Simulation summary

| Crystal | System | Functional | Remark | Result |
|---|---|---|---|---|
| Cu2O(100) with 5.6 bridging OH per nm² (a model of copper's native oxide), carrying the product of O-H* + Ru(EtCp)(dmpd) → O-Ru(EtCp)* + Hdmpd | reaction Ru(EtCp)* + H2 → RuH* + EtCpH, 1.43 nm² cell | HSE06-D3(BJ)//r2SCAN+rVV10 | not checked against measurements; a spin crossing wasn't calculated; its electronic state is in doubt; the precursor's own reaction is doubtful | activation barrier from the adsorbed state 1.33 eV; transition-state energy relative to the separated reactants 1.21 eV; largest barrier from a minimum on the path itself 1.14 eV |
| amorphous HfO2 surface with 6.7 F atoms per nm² | MoO2Cl2 adsorbed on a full inhibitor layer of butanethiol (bound by BuSH + F* → C4H9S* + HF; 4.2 per nm²), 1.19 nm² cell | transition-state theory on rev-vdW-DF2//r2SCAN+rVV10 | not checked against measurements; one patch of a glass that a learned potential made; the slab has a lower form; with estimated vibrations | activation energy for molecular desorption from the Arrhenius equation at 400 °C 0.76 eV; log10[k_des,mol (s⁻¹)] at 250 °C 10.6; log10[k_des,mol (s⁻¹)] at 400 °C 12.3 |
| clean W(110) | MoO2Cl2 adsorbed on a full inhibitor layer of aniline (bound by aniline → C6H6N* + ½ H2; 2.7 per nm²), less one molecule per cell,, 1.48 nm² cell | transition-state theory on r2SCAN+rVV10 | not checked against measurements; with estimated vibrations | activation energy for molecular desorption from the Arrhenius equation at 400 °C 5.60 eV; log10(A_des / s⁻¹) for molecular desorption at 400 °C 18.0; log10[k_des,mol (s⁻¹)] at 250 °C -36.0; log10[k_des,mol (s⁻¹)] at 400 °C -23.9; log10[k_des,mol (s⁻¹)] at 550 °C -16.3 |
| native molybdenum oxide, modeled as amorphous MoO3 with 4.1 OH groups per nm², compared with amorphous SiO2 with 4.1 OH groups per nm² | initial uptake of dicarbonyl(methylcyclopentadienyl)(nitrosyl)molybdenum with no inhibitor, precursor at 10 Pa | transition-state theory on optB88-vdW//r2SCAN+rVV10 (no better than guessing on published processes) | r2SCAN+rVV10 missed its lab check on sticking probabilities; first steps on ideal surfaces, not a film's selectivity; one patch of a glass that a learned potential made; the limits are for a further step that takes 1 s or no time; the slab has a lower form; this approach missed its lab check on selectivity; uptake on oxidised Mo is rough | log₁₀ of uptake rate on oxidized Mo over SiO2 (lower limit, 150 °C) -1.9; log10 of the oxidized-Mo/SiO2 uptake rate ratio, upper limit, at 150 °C 9.2 |
| clean Cu(111) | reaction Ru(EtCp)2 → C14H17Ru* + H* (by C-H scission; Ru(EtCp)2 = bis(ethylcyclopentadienyl)ruthenium) at a full inhibitor layer of 1-hexene (bound by BuCHCH2 → C6H11* + ½ H2; 2.7 per nm²), less one molecule per cell,, 1.48 nm² cell | rev-vdW-DF2//r2SCAN+rVV10 | not checked against measurements; an unconfirmed saddle | transition-state energy relative to the separated reactants 0.36 eV; activation barrier from the adsorbed state 1.40 eV; increase in TS energy caused by the inhibitor, relative to the uninhibited surface, each at its best site 0.02 eV |
| amorphous Al2O3 surface with 7.2 F atoms per nm² | reaction Ru(PhEt)(Et-chd) → Ru(PhEt)* + Et-chd (Ru(PhEt)(Et-chd) = (1-ethyl-1,4-cyclohexadiene)(ethylbenzene)ruthenium), 1.11 nm² cell, gas at 10 Pa | transition-state theory on r2SCAN+rVV10 | this method missed its lab check on sticking probabilities; a higher saddle may lie on the way; a lower path may exist; crowded by its periodic images; one patch of a glass that a learned potential made; the saddle may be that of another motion; the slab has a lower form | kB T² d ln k/dT for the reaction from the adsorbed state at 250 °C 2.34 eV; log10 of the attempt frequency for reaction from the adsorbed state in s⁻¹ at 250 °C 15.6; log10 of the surface reaction rate constant relative to the adsorbed state, k in s⁻¹, T = 250 °C -6.9; log10 of the reverse rate constant in s⁻¹ at 250 °C 9.6; log10 γ (γ = reaction probability per collision) at 250 °C -13.0 |
| methylated amorphous SiO2 (a model of SiOCH), with 2.8 Si-CH3 and 1.4 OH per nm², carrying the product of O-H* + Ru(acac)2(CO)2 → O-Ru(acac)(CO)2* + Hacac | reaction Ru(acac)(CO)2* + H2 → RuH(CO)2* + Hacac, 1.45 nm² cell | r2SCAN+rVV10 | one patch of a glass that a learned potential made; the slab may have a lower form | dTS(H–O) of the bond formed in the reaction 1.27 Å; dTS(Ru–H) of the bond formed in the reaction 1.69 Å; interatomic H–H distance at the TS for a bond that breaks 1.10 Å; shorter of the two scissile ruthenium–oxygen bond distances at the transition state 2.09 Å; ruthenium–oxygen distance in the transition state for the longer of the two such bonds broken in the reaction 2.24 Å; TS imaginary frequency (lower bound) 1192 1/cm |
| Si0.5Ge0.5(100)-(2×1), with one H on each dimer atom | reaction Ge-H* + SiH3Cl → Ge-SiH3* + HCl, 1.22 nm² cell | r2SCAN+rVV10 | this method missed its lab check on barriers; one random arrangement of the alloy | activation barrier from the adsorbed state 1.72 eV; transition-state energy relative to the separated reactants 1.44 eV |